Computed values

amorphous InGaZnO4 quenched at 3 K/ps, O atom (bonded to 1 Ga and 3 Zn; 3.70 Å from the defect) at an O vacancy (charge 0; the missing O was bonded to 1 Ga and 2 Zn; nearest metals Zn at 1.5 Å, Ga at 1.7 Å, Zn at 1.9 Å, Zn at 3.2 Å and Zn at 3.5 Å); LAK on r2SCAN geometries (remark: such values missed their lab check; a learned potential made the glass); ¹⁷O quadrupolar coupling constant C_Q 2.16 MHz